Calculated properties

At the rev-vdW-DF2 level, SiH4* on F-precovered Ru(0001), 11.8 F nm⁻² (lateral cell area: 1.02 nm²) shows a minimum adsorbate–surface Si–Ru distance of 2.43 angstrom, a minimum adsorbate–surface H–Ru distance of 1.71 angstrom and a maximum Si-H bond length within the adsorbate of 1.71 angstrom.